First-principles data

Calculations on FrLi3S2 in P-3m1, trigonal with r²SCAN yield a formation energy per atom of -1.2 eV atom⁻¹. Calculations on Zr4RuAlN2 in P-6m2, hexagonal with HSE (remark: doubtful: it includes the strain energy of another functional's geometry) yield a formation energy per atom of -1.1 eV atom⁻¹.